Compound	Symmetry	System	Theory	Remark	Result
rhombohedral indium gallium zinc oxide	R3m	point defect Sn_{Ga}, ordered host, defect in charge state +1	r2SCAN + T-matrix	not checked against measurements; the defect's scattering is probably a little low; a charged defect's resonance can depend on the cell's size; the real, disordered material conducts heat much less well	first (lowest) phonon-scattering resonance frequency, from phase shifts, whether sharp or broad 4.1 THz
reaction Al(dmap)I2* → Al(dmap)I* + I* on Al/Cu-terminated η2-CuAl(001) (axes b < c < a)	-	dmap: 1-dimethylamino-2-propoxide	optB88-vdW//rev-vdW-DF2	this method puts whole depositions too far uphill	reaction energy with each species adsorbed separately -0.25 eV